Computed values

[r2SCAN meta-GGA] SrTiO3 in the cubic Pm-3m structure with 6.25% of the Ti atoms replaced by Mo (1.0×10²¹ cm⁻³), periodic array of neutral dopants, at the undoped r2SCAN lattice, a competing form, site symmetry 4/mmm (remark: not checked against measurements): energy relative to the preferred form with site symmetry m-3m = -0.030 eV, average bond length around Mo = 1.971 Å, shortest nearest-neighbour bond length at the molybdenum atom = 1.957 Å, longest Mo nearest-neighbor bond length = 1.999 Å, off-site displacement of the molybdenum atom = 0.00 Å, spin magnetic moment per dopant atom = 2 μB